Calculated properties

At the r2SCAN level, Y2Ru3Ge (R-3m) shows a calculated band gap of 0.0 eV.
At the r²SCAN+rVV10 shifted to the HSE06 gap level, Ac2CeCs2S6 (C2/m, No. 12) shows a refractive index at long wavelengths of 2.08, an electronic permittivity of 4.33, a refractive index at 589 nm of 2.22, a birefringence at long wavelengths of 0.149, a birefringence at 589 nm of 0.220 and an onset of direct absorption at 1 per μm of 2.70 eV.
According to r²SCAN+rVV10, FrZnCmTe3 (Cmcm) has an electron density of states mass of 0.77 m_e, an effective density of conduction states at 300 K of 1.7e+19 per cm³, a distance to the next conduction band of its spin of 0.05 eV, a hole mass of 0.59 m_e, a hole density of states mass of 1.1 m_e and an effective density of valence states at 300 K of 2.8e+19 per cm³.
According to r2SCAN, HfIr6Ru (P4/mmm, No. 123) has a permittivity at 633 nm (ε1) of -7.2 and a permittivity at 633 nm (ε2) of 35.
According to HSE06, FrH3K2 (P-3m1, No. 164) has a calculated band gap of 3.3 eV.
According to r2SCAN, Cu4Mg5Zn (P4/mmm, No. 123) has an energy of formation of -0.1 eV per atom.
At the r2SCAN level, Al3RhSn2Y3 (P-62m, No. 189) shows a wavelength (dip in reflectance) of 400 nm and a reflectance (dip in reflectance) of 46 %.
According to r²SCAN+rVV10, Cl5FNbRb2 (I4mm, No. 107) has a net moment of 0.0 μB per atom.